{"compound": "4H-SiC", "space_group": "P63mc", "system": "As on Si's site next to F on C's site, 4H polytype, charge +1, spin 1/2, on the hexagonal site of Si and the quasi-cubic site of C, about C1 symmetry, nucleus: C with 3 Si at 1.87 to 1.89 Å and 1 As at 2.00 Å, 4.96 Å from the atom with the most spin", "method": "PBEsol on HSE06 geometries", "isotropic ¹³C hyperfine coupling a [MHz]": 41.6, "axial ¹³C hyperfine coupling b (A∥ = a + 2b) [MHz]": 4.46, "net spin on the atom (in its Voronoi cell) [electrons]": 0.051}